1. splitting of surface-bound SiCl2OC(CH3)(CHC(CH3)(O)) into acac* and SiCl2* on the Ni/Si-terminated (111) facet of NiSi, acac: acetylacetonate: rev-vdW-DF2 O-Si distance in the transition state (breaking bond) 1.85 Å, magnitude of the transition state's imaginary frequency (rigid slab) 77 cm-1, net Bader charge on the adsorbate in the transition state -1.93 e, zero-point correction to the forward barrier -0.05 eV
2. reaction SiH3OC(CH3)(CHC(CH3)(O))* → acac* + SiH3* on Sc/Si-terminated ScSi(010) (axes c < a < b), acac: acetylacetonate: rev-vdW-DF2 (remark: the program warned about an electronic state; it probably has a faster way to split) O-Si distance in the transition state (breaking bond) 2.36 Å, magnitude of the transition state's imaginary frequency (rigid slab) 97 cm-1, net Bader charge on the adsorbate in the transition state -1.99 e, zero-point correction to the forward barrier -0.02 eV
3. the reaction Si(CH3)3(OC(CH3)(CHC(CH3)(O)))* → acac* + Si(CH3)3* on Ir(111), acac: acetylacetonate: rev-vdW-DF2 O-Si distance in the transition state (breaking bond) 2.12 Å, magnitude of the transition state's imaginary frequency (rigid slab) 176 cm-1, net Bader charge on the adsorbate in the transition state -0.23 e, zero-point correction to the forward barrier -0.04 eV